r2SCAN run on TiNbWCu in Pmmm finished: density = 10.37 g/cm³, mean distance to the nearest neighbour = 2.704 Å, lattice constant a = 3.242 Å, lattice constant b = 4.329 Å, lattice constant c = 4.429 Å, mean distance from the Cu site to its 8 nearest neighbours = 2.724 Å
r2SCAN run on 2H delafossite YCuO2, pressurized to 2.5 GPa finished: change in volume = -1.928 %
PET-OMat-S (machine-learned potential) run on Ca3MgCu2 in P4/mmm, (100) plane strained biaxially by +1% finished: energy relative to the unstrained cell = 0.770 meV/atom, mean in-plane stress, positive in tension = 0.486 GPa
HSE06 run on zinc-blende nickel mononitride finished: density of states within about 0.2 eV of the Fermi level = 0.622 states/eV per atom, mean Fermi velocity = 7.360 10⁵ m/s
PBEsol run on In3Al2As4Sb in Imm2 finished: bulk modulus = 58 GPa
r2SCAN run on MnOs2Al3 in Cmmm finished: density of states within about 0.4 eV of the Fermi level = 0.276 states/eV per atom, highest zone-centre vibration of the computed cell = 387.7 cm⁻¹, largest spin moment on one atom = 3.464 μB
HSE06 run on Pt2B in P63/mmc, (0001) plane strained biaxially by +2.25% finished: theoretical band gap = 0.00 eV
r2SCAN run on GaAl2P2Sb in I-4m2, +3% biaxial strain in the (001) plane finished: strain normal to the (001) plane = -2.838 %
LDA run on BaLaAg2Sb2 in P-3m1, in the BaLaPd2Sb2 lattice finished: theoretical band gap = 0.00 eV
HSE12 run on zinc silicon arsenide (ZnSiAs2) in R3m finished: density of states within about 0.2 eV of the Fermi level = 0.023 states/eV per atom
r2SCAN run on BaPd3Ga2 in P6/mmm (remark: without LO-TO splitting) finished: highest zone-center phonon frequency = 212 cm⁻¹
r²SCAN-L run on RbKAuSb in Ama2 finished: hole mass (harmonic mean over directions) = 1.292 m_e
OFR2 run on AuSbO2 in P21/m finished: volume = 15.8 Å³ per atom
r2SCAN run on ZrMoSiGe in Pmm2 finished: formation energy = -0.26 eV per atom
r2SCAN run on TiRhAs in F-43m finished: elastic constant C44 = 75.91 GPa, Poisson's ratio (Hill average) = 0.341, longitudinal speed of sound in a polycrystal = 5.805 km/s, transverse speed of sound in a polycrystal = 2.851 km/s, elastic Debye temperature = 372.4 K
PET-OMAD-S (machine-learned potential) run on Ga7AlSb8 in R3m (remark: without LO-TO splitting) finished: highest zone-center phonon frequency = 318 cm⁻¹
PET-OMAD-S (machine-learned potential) run on Ba3STe2 in P-3m1 finished: bulk modulus = 34 GPa
PET-MAD-S 1.6 (machine-learned potential) run on ordered PbS0.25Se0.75 in R-3m finished: lowest optical phonon at the zone centre (negative if imaginary) = 33.33 cm⁻¹
LDA (VWN) run on WC-type hafnium monosulfide, (11-20) in-plane biaxial strain of +2.4%, no out-of-plane cell relaxation finished: density of states within about 0.2 eV of the Fermi level = 0.071 states/eV per atom
PBEsol run on Zr4PdHg in P4/mmm finished: lowest optical phonon at the zone centre (negative if imaginary) = 69.62 cm⁻¹
HSE06 run on YHfIr2 in P4/mmm finished: theoretical band gap = 0.00 eV
SevenNet-0 (machine-learned potential) run on ZrNb3O6 in R-3 finished: bulk modulus = 121 GPa
PBEsol run on Ti6C5 in C2/m finished: bulk modulus = 219 GPa
HSE06 run on Au2CrO2 in P-3m1, in the Ag2CrO2 lattice (remark: doubtful) finished: density of states within about 0.2 eV of the Fermi level = 0.237 states/eV per atom
r2SCAN run on ZrPtPdZn in I-4m2 finished: resistivity from phonons at 300 K (in the basal plane) = 33.52 μΩ cm, resistivity from phonons at 300 K (along c) = 119.3 μΩ cm, electron-phonon coupling constant λ = 0.226, electrons' mean free path at 300 K = 10.96 nm
r2SCAN run on CsNaPdH2 in I4mm, -1.5% biaxial strain in the (001) plane finished: lattice constant a = 3.879 Å, lattice constant c = 14.58 Å, density = 4.000 g/cm³, mean distance to the nearest neighbour = 2.144 Å, shortest distance from H to its first shell of neighbours = 1.666 Å, longest distance from H to its first shell of neighbours = 1.679 Å
HSE06 run on In4AlPAs4 in R3m, -3% strain applied along the [11-20] axis finished: lattice constant c = 52.10 Å, density = 5.146 g/cm³, mean distance to the nearest neighbour = 2.547 Å, shortest distance from Al to its first shell of neighbours = 2.453 Å, longest distance from Al to its first shell of neighbours = 2.550 Å, mean transverse strain = 0.774 %
r2SCAN run on CaIn4BiSb in Cm (remark: doubtful: it relaxed to a cell whose proportions differ from the given one's by over 8%) finished: bulk modulus = 36 GPa
HSE06 run on HgZn3SeTe3 in Pmm2 finished: formation energy = -0.57 eV per atom
HSE06 run on Ir3Pt in P4/mmm finished: theoretical band gap = 0.00 eV
EAM (force field) run on Ti4TaCo3 in P4/mmm, +1.6% strain applied along the [110] axis (remark: doubtful; without LO-TO splitting) finished: highest zone-center phonon frequency = 271 cm⁻¹
DD-r²SCANH run on BaCuBSe3 in C2/m, at 4 GPa finished: theoretical band gap = 1.69 eV